compound, space group, functional, formation energy [eV per atom]
ordered Sc0.5Ga0.5N, "P1, triclinic", DFT (r2SCAN), -1.2
K5H4F, "R-3m, rhombohedral", r²SCAN+D3(BJ), -0.9